Computed values

At the r2SCAN level, CsRbCa2AsSb [P4mm] shows a static dielectric constant of 11.
According to PET-OMat-S (machine-learned potential), tetragonal ordered Ga₀.₅Al₀.₅N [P4̄m2] ((001)-plane biaxial strain: +1.6%) has an energy difference ΔE with respect to the unstrained lattice of 4.675 meV per atom and a half-trace of the in-plane stress tensor (compression negative) of 4.075 GPa.
At the PBEsol level, hexagonal Zn₅Au [P6̄2m] shows a c33 of 162.8 GPa, a c44 of 52.73 GPa, a VRH Poisson's ratio of 0.298, a longitudinal acoustic velocity (polycrystalline average) of 4.264 km s⁻¹, an isotropic aggregate VS of 2.289 km s⁻¹ and a Debye temperature from elastic constants of 313.5 K.
At the HSE06 level, rhombohedral CsBrCl₂ [R3̄m] shows a formation energy of -1.2 eV/atom.
At the PBEsol level, rhombohedral SrAs₂Sc₂O₇ [R32] shows a lowest zone-centre optic mode frequency (negative when imaginary) of 41.40 1/cm, a mean high-frequency relative permittivity of 3.330, a directionally averaged long-wavelength refractive index of 1.825 and a birefringence (ne − no) of -0.094.
According to r2SCAN, monoclinic InRb₅C₂O₆F₂ [Pm] (remark: doubtful) has a directional harmonic mean hole mass ⟨1/mh*⟩⁻¹ of 2.020 mₑ.
At the PBEsol level, hexagonal GaV₄SiN₂ [P6̄m2] (remark: without LO-TO splitting) shows a top zone-centre optical mode of 623 1/cm.
At the PET-OMat-S (machine-learned potential) level, rhombohedral In₄BP₂As₃ [R3m] shows a lowest zone-centre optic mode frequency (negative when imaginary) of 33.78 1/cm.
At the MACE-MPA-0 (machine-learned potential) level, orthorhombic Cu₂PtNiSr₄P₄ [Imm2] (remark: without LO-TO splitting) shows a top zone-centre optical mode of 286 1/cm.
At the HSE06 level, cubic Ga₄AsN₃ [P4̄3m] shows a theoretical bandgap energy of 0.0 eV.
According to MS-B86bl, tetragonal Pd₄Sc₃Y [P4/mmm] has a theoretical bandgap energy of 0.0 eV.
At the PBEsol level, rhombohedral AuNCO [R3̄] (under 4 GPa) shows a lowest zone-centre optic mode frequency (negative when imaginary) of 19.80 1/cm, a mean high-frequency relative permittivity of 5.199, a directionally averaged long-wavelength refractive index of 2.280 and a birefringence (ne − no) of 0.271.